We ran HSE06 on r2SCAN geometries on an O atom (bonded to 3 In; 3.97 Å from the defect) at interstitial H (charge -1; as a hydroxyl; nearest metals Zn at 2.4 Å, In at 2.6 Å, In at 3.0 Å, Ga at 3.2 Å and Ga at 3.2 Å) in amorphous InGaZnO4 of low density (5.24 g/cm³) (remark: such values missed their lab check; a learned potential made the glass; metals trap two of the electrons, and in HSE06 such forms are almost never as stable as charge +1; includes a lasting rearrangement of the glass) and found that its ¹⁷O quadrupole coupling constant (C_Q) is 5.84 MHz.
We ran PBE0-D3(BJ)//ωB97X-D3(BJ) on the gas-phase dissociative electron attachment e⁻ + Mg(OH)(OMe) → Mg(OH) + OCH3⁻ (remark: not checked against measurements) and found that its thermodynamic threshold (T = 0 K) is 2.38 eV.
We ran transition-state theory with Eckart tunneling on ωB97M-V//ωB97X-D3(BJ) on the gas-phase conversion of WF6 to W(OOH)F5 via protonolysis by H2O2 with release of HF (remark: this method missed its lab check on rates) and found that its log10 per-collision reaction probability (HPL, 100 °C) is -15.7, its log10 per-collision reaction probability (HPL, 200 °C) is -13.4, its log10 per-collision reaction probability (HPL, 300 °C) is -11.8 and its log10 per-collision reaction probability (HPL, 400 °C) is -10.7.
We ran PBEsol ΔSCF on r2SCAN+rVV10 geometries on a surface Mo atom (bonded to 10 Mo, and to C of the adsorbate; 0.1 Å above the adsorbate-free surface's top heavy atom) beside reacted COS (split into CO (on Mo) and S (on Mo)) on Mo(110) (clean surface) (coverage 0.89 per nm²) (remark: its lab check passed, but had no case like this; other products may be lower) and found that its BE(Mo 3d5/2) relative to the Fermi edge with single-line experimental calibration is 227.73 eV and its ΔEB(Mo 3d5/2) relative to the substrate line is -0.17 eV.
When the gas-phase dissociative ionization e⁻ + Al(iPr)2 → Al(iPr) + iPr⁺ + 2 e⁻ is calculated with r2SCAN-D4//ωB97X-D3(BJ) (remark: not checked against measurements), the thermodynamic threshold (T = 0 K) is 8.95 eV.
We ran optB88-vdW//rev-vdW-DF2 on adsorbed NH on the (111) surface of nickel (0.85 nm² cell) (remark: not checked against measurements; a forced packing, past saturation) and found that its mean reaction energy per adsorbate for forming the adlayer from NH3(g) and H2(g), at 16.5 nm⁻² is 1.09 eV.
When the reaction MoF6 → MoF5* + F* on bare Cu(100) (1.01 nm² cell) is calculated with rev-vdW-DF2//r2SCAN+rVV10 (remark: not checked against measurements), the E(adsorbed products) − E(separated reactants) is -0.35 eV.
When gaseous Fe(dmp)2 (dmp: 3-dimethylaminopropyl) is calculated with ωB97M(2)//PBE0-D3(BJ) (remark: a ground state's spin is unsure), the triplet energy relative to the quintet is -20.5 kJ mol⁻¹.
When a free-standing 1.43 nm thick (111) film of Au (Fm-3m) (6 atomic layers) is calculated with PBEsol on rescaled r2SCAN geometries, the density of states at the Fermi level is 0.304 states/(eV atom).
When CaTiO3 (perovskite, 8 f.u. cell, 1 Al in place of Ti, 1 F in place of O) (lowest arrangement found, stress-free, space group P1, pseudocubic axes a ≤ b ≤ c) is calculated with r2SCAN+rVV10 (remark: not checked against measurements), the lattice parameter a is 3.785 Å, the b lattice parameter is 3.795 Å, the c-axis lattice constant is 3.817 Å, the volume per formula unit is 54.82 Å^3, the avg. ∠M–X–M (X = anion linking MX₆ octahedra) is 154.7 ° and the max(abs(α − 90°), abs(β − 90°), abs(γ − 90°)) is 0.9 °.
We ran CCSD(T)//PBE0-D3(BJ) on the gas-phase reaction GaMe(OMe)2 → Ga(OMe)2 + Me (remark: not checked against measurements) and found that its bond dissociation energy at 298 K (as an enthalpy) is 327.0 kJ mol⁻¹.
When F_i in corundum (Al2O3) (with the pure elements as reservoirs) is calculated with r2SCAN with HSE06 band edges (remark: a lower state may be missing; not checked against measurements), the defect formation energy at mid-gap is 1.28 eV and the stable charge state q at midgap EF is -1 e.
When vanadium on Mo's site beside an adatom of H in free-standing monolayer 2H-MoTe2 is calculated with HSE (remark: the defect holds the carrier little better than the perfect sheet does; the same atoms are lower as another defect; such values missed their lab check), the ε(1-/2-) − Ev is 1.81 eV, the Ec − ε(1-/2-) is -0.24 eV and the vacuum-referenced (-1/-2) charge transition level is -3.41 eV.
We ran ωB97M-V//PBE0-D3(BJ) on the gas-phase reaction TeH(OSiMe3) → Te + SiMe3(OH) (remark: not checked against measurements; the products need a change of spin) and found that its HTS − H_reactants at 298 K, single step is 170.9 kJ mol⁻¹, its Gibbs activation energy of the one-step reaction at 298 K and 1 bar is 172 kJ mol⁻¹, its Gibbs activation energy of the one-step reaction at 500 K and 1 bar is 174 kJ mol⁻¹ and its Gibbs activation energy of the one-step reaction at 700 K and 1 bar is 175 kJ mol⁻¹.
When SiH3 on O-precovered Ru(0001) (7.9 O/nm²) (1.02 nm² cell) is calculated with rev-vdW-DF2, the q_Bader(ads) is 0.34 e, the work function change upon adsorption, ΔΦ is -0.37 eV and the maximum harmonic vibrational wavenumber of the adsorbate is 2174 cm-1.
We ran HSE on a vacancy of O next to a vacancy of Zr in HfZrO4 (Pc) (polar orthorhombic phase, Hf and Zr in alternate (001) planes, charge -3, spin 1/2, on the O site with 1 Hf and 2 Zr at a mean 2.11 Å, about C1 symmetry, nucleus: Hf with 7 O at 2.03 to 2.28 Å, 3.5 Å from the atom with the most spin) (remark: the isotropic part lacks core polarization) and found that its ¹⁷⁷Hf isotropic hyperfine parameter a_iso is 26.7 MHz and its dipolar ¹⁷⁷Hf hyperfine coupling constant T (A∥ = a_iso + 2T) is 0.73 MHz.
When the initial uptake of (cyclopentadienyl)tris(dimethylamido)hafnium after the inhibitor pivalic acid (100 Pa; a layer with a one-molecule gap in each cell wherever it stays) on clean copper (111) versus OH-terminated amorphous SiO2 (4.1 OH/nm²) (precursor at 10 Pa) is calculated with transition-state theory on optB88-vdW//r2SCAN+rVV10 (no better than guessing on published processes) (remark: r2SCAN+rVV10 missed its lab check on sticking probabilities; first steps on ideal surfaces, not a film's selectivity; one patch of a glass that a learned potential made; the limits are for a further step that takes 1 s or no time; the slab has a lower form; this approach missed its lab check on selectivity; uptake on Cu(111) is rough; uptake on SiO2 is rough), the lower limit of log10 of the uptake-rate ratio Cu(111)/SiO2 at 150 °C is -10.0 and the upper limit of the log10 uptake-rate ratio Cu(111)/SiO2 at 150 °C is 0.0.
We ran PBE0-D3(BJ)//ωB97X-D3(BJ) on the gas-phase dissociative ionization e⁻ + TaCl4(O2CH) → TaCl4 + O2CH⁺ (rearranged) + 2 e⁻ (remark: not checked against measurements) and found that its thermodynamic threshold (T = 0 K) is 11.71 eV.
We ran r²SCAN on H_i in a-In-Ga-Zn-O (In:Ga:Zn = 2:1:2) (Fermi level at the conduction band minimum, against ½H2) (remark: a learned potential made the glass; not checked against measurements) and found that its standard deviation among samples of the formation energy at the energetically most favorable site, charge +1 is 0.14 eV and its σ(E_f) across samples (lowest-energy site, q = -1, only the hydride for q = -1) is 0.14 eV.
We ran LC-ωPBE + transition-state theory with a kT/h prefactor on a Si dangling bond back-bonded to three Si atoms near the interface of a Si(001)/SiO2/HfO2 stack (0.6 Å into the Si from interface 4, the lower (001) face of Si against SiO2, total charge 0, reaction: Si• + NH3 → Si-NH2 + H) (remark: one path at one site in one model; the bonds that change differ from those named; the released atom ends up bonded, not free; not checked against measurements) and found that its order of magnitude, log10(k/s⁻¹), of the forward rate with zero-point vibrational energy correction at 125 °C is -2.1 and its order of magnitude, log10(k/s⁻¹), of the forward rate with zero-point vibrational energy correction at 400 °C is 4.2.
We ran r2SCAN-D4//rev-vdW-DF2 on solid Pd(C8H11O2)2 (C8H11O2 has SMILES CC(=O)C1=C([O-])CCCC1) (molecular crystal, space group Pbca, 4 formula units per primitive cell) (remark: the same calculation in rev-vdW-DF2 missed its lab check on differences between like compounds) and found that its static-lattice sublimation energy is 156.2 kJ mol⁻¹, its Δ_subH at 298 K (approximated by static Δ_subE − 2RT) is 151.3 kJ mol⁻¹ and its D4 dispersion contribution to the static sublimation energy is 92.0 kJ mol⁻¹.
We ran r²SCAN on an O atom (bonded to 2 In and 2 Zn; 2.83 Å from the defect) at an O vacancy (charge 0; the missing O was bonded to 3 In and 1 Ga; nearest metals In at 2.0 Å, In at 2.1 Å, In at 2.3 Å, Ga at 2.6 Å and In at 3.5 Å) in amorphous 5:1:3 indium-gallium-zinc oxide (remark: not checked against measurements; a learned potential made the glass; it may ionize in a larger cell; with the core hole its sign may differ) and found that its initial-state O 1s binding energy relative to the average for oxygen in the defect-free film is 0.06 eV and its initial-state chemical shift of the O 1s XPS binding energy from the same atom's defect-free value is 0.05 eV.
When a Cl atom (bonded to Ta; Cl-Ta 2.25 Å; one of 2 alike) of intact adsorbed TaCl5 on bare Si(100) in the p(2×2) buckled-dimer reconstruction (coverage 0.85 per nm²) is calculated with r2SCAN ΔSCF on r2SCAN+rVV10 geometries (remark: its lab check passed, but had no case like this; partly dissociated, with a bond stretched by over 18%; at best metastable, as a reacted form is lower; less sure, as electrons probably drifted into a level that the hole pulls down), the Cl 2p3/2 core-electron binding energy (CEBE) from the adsorbate-free substrate's vacuum level on a scale anchored to one measured line is 204.67 eV.
When gaseous CuCp(CO) (name: carbonyl(cyclopentadienyl)copper) is calculated with r2SCAN-D4//ωB97X-D3(BJ) (remark: not checked against measurements), the IE_v is 8.05 eV and the ionization energy (adiabatic) is 7.96 eV.
We ran GGA-PBEsol on a 3-atom Sb cluster on bare TiN(100) (lowest form found, unreacted with the surface) (remark: the same calculation in r2SCAN+rVV10 missed its lab check) and found that its binding energy per atom relative to isolated adatoms (positive = bound) is 0.14 eV, its E_detach (one atom to an isolated adatom) is 0.71 eV and its binding energy per atom relative to free atoms (positive = bound) is 2.94 eV.
When an O atom (bonded to C, and to Hf of the surface) of intact adsorbed acetic acid on clean m-HfO2(001) (coverage 0.95 per nm²) is calculated with HSE06 ΔSCF on r2SCAN+rVV10 geometries (remark: not checked against measurements; the surface is metastable, as it has a lower form; at best metastable, as a reacted form is lower; a bond of the surface opens), the ΔEB(O 1s) relative to C-bonded O in AcOH gas is -0.95 eV.
When the gas-phase ligand exchange ScBr3 + AlCl3 → ScBr2Cl + AlBrCl2 is calculated with PW6B95-D3(BJ)//ωB97X-D3(BJ) (remark: not checked against measurements), the ΔHr(T = 298 K) is 2.1 kJ mol⁻¹.
When fluorine in-diffusion at the Al-terminated (001) surface of θ-CuAl2 (the most weakly bound atom of an adsorbed layer of 9.6 F atoms/nm² (7 per cell), with the others left on the surface, from its most stable site up to 2.15 Å deep to that 2.15 to 5 Å deep) is calculated with rev-vdW-DF2 (remark: not checked against measurements; the layer reconstructs the surface, and other reconstructions may be lower; a whole plane shifted sideways, so it may depend on the slab's size; metastable, as a structure with a displaced host atom lies lower; a lower minimum on the outer side makes the barrier from there higher; the saddle leads to a state with a displaced host atom), the preexponential factor A at 300 °C is 5.2e+12 s⁻¹.
We ran ωB97M-V/SMD//B3LYP-D4 with no outer waters on Ru(HSO4)(H2O)5²⁺ (aq) (octahedral, doublet, ligand bound by 1 sulfuryl O, protonated at sulfuryl O; ligand, in any protonation state: sulfate) and found that its Ru charge in Knizia's intrinsic atomic orbital scheme is 1.43 e, its intrinsic atomic orbital charge on the hydrogen sulfate ligand is -0.65 e, its average IAO charge per water ligand is 0.24 e, its net atomic charge of the most positive H from IAO population analysis is 0.462 e and its spin density condensed to the ruthenium atom is 0.91.
We ran GGA-PBEsol on a free-standing 0.42 nm thick (110) film of Pt (Fm-3m) (3 atomic layers, 300 K, current along [001]) (remark: not checked against measurements) and found that its width-normalised Sharvin conductance GSh/W is 8.16 G₀/nm, its Sharvin conductance per unit area is 1.52 ×10¹⁵ S/m², its (G_bal/A)/(G_bal/A)_bulk is 0.696, its electrical conductivity normalized to the bulk value for the same constant relaxation time is 0.543 and its ratio of majority-spin to total ballistic conductance is 46 %.
We ran r2SCAN+rVV10 on the reaction Si-H + H2O → Si-OH + H2 of one molecule with one Si-H bond in amorphous silicon nitride with 20 at.% incorporated H (SiN:H, simulated as Si44N62H26) (at one 1.49 Å bond picked for a low transition state, with the attacked Si bonded to 1 H and 3 N, and the leaving H to 1 Si, at the transition state) (remark: the glass is a bond-switching model) and found that its imaginary frequency ωi of the unstable mode in an otherwise rigid glass is 1008 cm-1, its distance between the attacked Si and the leaving H is 1.72 Å, its distance between the attacked Si and the O of the molecule is 1.85 Å, its distance between the attacking molecule's oxygen and the transferring hydrogen is 1.12 Å and its separation between the leaving and transferred hydrogen atoms is 1.17 Å.
When zinc- and tungsten-codoped wurtzite AlN, with 6.25% and 2.08% of cation sites occupied, respectively (stress-free, one quasi-random Al44Zn3WN48 cell) is calculated with r2SCAN+rVV10, the volumetric mass density is 3.676 g cm⁻³, the effective polar phonon frequency normal to the c axis is 653 cm-1 and the effective polar phonon frequency along c is 586 cm-1.